Computed values

According to B3LYP-D4/C-PCM with 12 explicit outer waters, [WOF4(H2O)]− in water (S = 1/2 state in an octahedral environment) has a mean bond length from W to F of 1.982 Å, a mean bond length from W to oxo of 1.715 Å, a mean bond length from W to water of 2.224 Å, a number of hydrogen bonds donated to the outer waters of 2 and a number of hydrogen bonds accepted from the outer waters of 5.